Simulation summary

Formula, Symmetry, Case, Method, Remark, Result
monoclinic lanthanum orthovanadate, -, "Mg_La, growth conditions most conducive to defect formation", r²SCAN with HSE06 band edges, -, defect formation enthalpy with the Fermi energy at midgap 1.67 eV
K2Co(HPO3)2·2H2O(0 0 1), C2/m, H termination above O, r²SCAN+U, -, directionally averaged tensile surface stress 0.1 N/m
ZrO2 (zirconium(IV) oxide), Pca2_1, Mg_Zr, DFT-HSE06, -, (+1/0) level relative to the valence band maximum 0.65 eV; (+1/0) level's depth below the conduction band minimum 4.85 eV; (0/−2) level relative to the valence band maximum 1.40 eV; (0/−2) level's depth below the conduction band minimum 4.10 eV
zinc-blende gallium(III) antimonide, F-43m, Si_Sb–H_i, DFT-HSE06, -, E_bind (positive if bound) for Si_Sb[−1] + H_i[+1] ⇌ (Si_Sb–H_i)[0] 0.86 eV
HfSiO4, I41/amd, F on O's site next to a vacancy of Si, PBE0, F_O–v_Si can rearrange into a lower defect, metastable (−2/−3) level relative to the valence band maximum 3.17 eV
Sb2S3 (diantimony trisulfide), C2/m, "Mn_Sb, most favourable growth environment for this defect, position 4i, (x, y, z) = (0.25, 0, 0.68)", r²SCAN+rVV10 with HSE06 band edges, -, "defect formation energy ΔHD,q (q = -3, EF = EV) 4.47 eV; defect formation energy ΔHD,q (q = -4, EF = EV) 6.57 eV"
alpha-PbO2-type germanium(IV) oxide, -, Al_Ge, r²SCAN with HSE06 band edges, further charges may be stable, (0/−1) level relative to the valence band maximum 1.25 eV; (0/−1) level's depth below the conduction band minimum 2.73 eV
CuInSiS4, I-4, N_S, r²SCAN with HSE06 band edges, -, (0/−1) level relative to the valence band maximum 1.13 eV; (0/−1) level's depth below the conduction band minimum 1.59 eV
RuMo2Se4, P-1, "N_Se, 2i site at (0.37, 0.63, 0.27)", r²SCAN with HSE06 band edges, further charges may be stable, emission FWHM at 300 K for electron capture in charge state 0 0.17 eV
CaGa2Se4, I422, Se on Ga's site, r²SCAN+rVV10 with HSE06 band edges, further charges may be stable, emission FWHM at 300 K for electron capture in charge state 0 0.39 eV
C20H32CdN4O6S2(1 0 1), P-1, "O (out of OH2S) termination above H, H (out of CH3), CH2 (out of CH3), H2S (out of OH2S) and N", r²SCAN+rVV10, -, directionally averaged tensile surface stress 0.2 N/m
ThPtIn(10-10), P-62m, Th termination above Pt, DFT-r2SCAN, -, WF 3.2 eV
K3NaTh2O6, C2/c, "Vac_Na, growth conditions most conducive to defect formation", r²SCAN with HSE06 band edges, further charges may be stable, "defect formation energy ΔHD,q (q = +1, EF = EV) 2.82 eV; defect formation energy ΔHD,q (q = 0, EF = EV) 2.29 eV; defect formation energy ΔHD,q (q = -1, EF = EV) 3.39 eV"
dolomite-type MgSn(BO3)2, -, Vac_Mg, r²SCAN with HSE06 band edges, further charges may be stable, emission FWHM at 300 K for electron capture in charge state -1 0.84 eV
Na2LuMoO4(PO4), Ibca, H_i, r²SCAN with HSE06 band edges, further charges may be stable, zero-phonon line for hole capture in charge state -1 4.44 eV; E_rel (h⁺ capture at q = -1) 2.81 eV; peak emission energy Eem for hole capture at charge -1 (if radiative) 1.64 eV; photoluminescence linewidth at 300 K for recombination of a valence-band hole with the defect in charge state -1 0.95 eV
ZrPt, Cmcm, "Vac_Pt[0], at the Pt-rich extreme", DFT-r2SCAN, -, formation energy 3.5 eV